DFT results

fcc Cu Σ9 (221)[1-10] symmetrical tilt grain boundary containing Cl, Cu-site substitution, solute areal density 1.3 nm⁻² / r²SCAN / shortest Cl-Cu contact 2.43 Å / Bader-analysis charge state of the chlorine solute (negative = electrons gained) -0.63 e / dilation normal to the GB plane relative to the clean GB 0.11 Å